{"compound": "o-HfO2", "space_group": "Pca2_1", "system": "F_O–H_i center, charge 0, at a 3-fold site of O, C1 symmetry", "method": "PBEsol at r2SCAN's lattice", "length of the shortest H–Hf bond at the defect center [Å]": 1.962, "bond length r(F–H) in the defect centre [Å]": 2.029}